First-principles data

| Compound | Space group | Method | ω_LO,max [1/cm] | measured |
|---|---|---|---|---|
| mullite-type Al5O6(BO3) | - | DFT-r2SCAN | 1440 | - |
| cobalt aluminum chromium sulfide CoAlCr4S8 | #216 | r2SCAN and HSE06 | 447 | - |
| SiSe2 | P21/c | r2SCAN and r2SCAN+rVV10 | 486 | - |
| Sc3BO6 | #36 | DFT-r2SCAN | 982 | - |
| Bi4V2O11 | Cm | DFT-r2SCAN | 959 | - |
| AlAs | P42/mnm | DFT-r2SCAN | 415 | AlAs (F-43m): zone-centre LO phonon = 404 cm⁻¹ (298 K, approximate value, Raman scattering) |
| silver mercury gallium sulfide AgHg2GaS4 | #121 | DFT-r2SCAN | 347 | - |
| silver zirconium fluoride AgZrF6 | #2 | r2SCAN and HSE06 | 646 | - |